formula  system  theory  mean length of the stretching bonds [Å]
α-cristobalite SiO2(101) with 4.9 single silanols per nm²  band of the Mo-O stretch of O bonded to Mo (one mode per cell) at the reacting site before the step O-MoOCl3* + H2O → O-MoOCl2(OH)* + HCl (earlier: MoOCl4 binds at O-H and loses Cl as HCl), 1.6 nm² cell  rev-vdW-DF2  1.666